First-principles data

| compound | space group | theory | mean atomic volume [Å³/atom] |
|---|---|---|---|
| rhombohedral NaLi₃MnH₆ | R3̄m, rhombohedral | r2SCAN | 9.8 |
| Nb$_{3}$VMo$_{8}$ | Immm | r2SCAN | 16.0 |
| MnCoAlB2 | Amm2 | r2SCAN | 9.2 |
| TaW$_{3}$Mo$_{8}$ | Immm | r2SCAN | 15.9 |
| FeCl$_{3}$F$_{4}$ | P$\bar{1}$ | r²SCAN+U+rVV10 | 18.4 |
| langbeinite-type K$_{2}$Zn$_{2}$(SO$_{4}$)$_{3}$ | - | r2SCAN | 12.8 |
| Na$_{5}$CmO$_{5}$ | C2/m | r2SCAN | 14.1 |
| CaFe$_{4}$(PO$_{4}$)$_{4}$ | P1 | r²SCAN+U | 15.3 |
| V4MnAl | C2/m | r2SCAN | 13.5 |
| LiPu$_{3}$Cl$_{8}$ | R$\bar{3}$m | r²SCAN+rVV10 | 25.5 |
| MnCr$_{2}$GeSe$_{6}$ | R3 | r2SCAN | 20.9 |
| triclinic C₂₀H₂₈CoNa₂O₂₆ | P1̄ | r²SCAN+U+rVV10 | 9.2 |